Calculated properties

| formula | space group | system | theory | remark | result |
|---|---|---|---|---|---|
| Sc3RuAg2 | P4/mmm | (110) surface, 6.9 Å film | DFT-PBEsol | - | vacuum work function 3.77 eV |
| monoclinic Ta3Nb3AsP5 | Cm, #8 | neutral Ta monovacancy (site 1 of 3), 36-atom simulation cell, with respect to the elemental phases | DFT-PBEsol | - | defect formation enthalpy ΔH_f 4.10 eV |
| Ba2YS3 | - | film with its surfaces parallel to the (10-10) planes, ~14 Å thick, indexed on the ordered crystal's axes, outermost Ba replaced by Sr | HSE12s+SOC | - | calculated electronic band gap 0.00 eV |
| Cr2GaC MAX phase | P63/mmc | - | AM05 | - | mean density of states in a window of roughly ±0.4 eV centred on E_F 0.930 states/eV per atom |
| monoclinic Zr5NbB3C2 | C2/m, #12 | - | MACE-MPA-0 (machine-learned potential) | - | atomic volume 14.8 Å3/atom |
| Mg2PdGa3 | P63/mmc | Al substituting for Ga, 1 in 18 | DFT-r2SCAN | - | mean density of states in a window of roughly ±0.4 eV centred on E_F 0.242 states/eV per atom |
| orthorhombic MgScGaS4 | Imma, #74 | S-site Te (next to 1 Ga, 1 Mg and 2 Sc), 1-in-16 replacement | LC-ωPBE | - | calculated largest energy gap near the Fermi level 5.561 eV; calculated ε(lowest unoccupied) − ε(highest occupied) 5.561 eV |
| orthorhombic ZnSbI | Cmcm, #63 | 2D sheet, 1-layer | HSE12+SOC | - | calculated electronic band gap 1.63 eV |
| monoclinic lanthanum yttrium sulfide (LaYS3) | P21/m, #11 | (110) facet, 10.6 Å thick | HISS | - | calculated electronic band gap 2.75 eV |
| orthorhombic AlInGe2O7 | Imma, #74 | - | DFT-PBEsol | doubtful | harmonic average of the effective mass of holes over crystal directions 1.541 m_0 |
| cubic KTlLiRhF6 | F-43m, #216 | - | DFT-HSE06 | - | formation energy -2.36 eV per atom |
| monoclinic In2Au2Sn | P21/m, #11 | - | DFT-PBEsol | - | mean density of states in a window of roughly ±0.2 eV centred on E_F 0.329 states/eV per atom |
| rhombohedral In2Al2BAs5 | R3m, #160 | - | DFT-r2SCAN | - | a-axis length 4.024 Å; lattice constant c 49.87 Å |
| orthorhombic Fe2Pd6Cu | Fmmm, #69 | - | DFT-r2SCAN | without LO-TO splitting | highest-frequency Γ mode without LO–TO splitting 241 cm-1 |
| (110)-oriented orthorhombic SrFe2ZrO6 surface | Pmn21, #31 | 8.8 Å thick | DFT-PBEsol | not the ground state | surface energy 1.50 J m⁻² |
| rhombohedral Sb2Se2Te | R-3m, #166 | Sb-site As, 1-in-14 replacement | rVV10 | - | calculated largest energy gap near the Fermi level 0.263 eV; calculated ε(lowest unoccupied) − ε(highest occupied) 0.263 eV |